Simulation summary

According to vdW-DF-cx, a two-dimensional structure of CdI₂ has a computed direct band gap of 2.723 eV.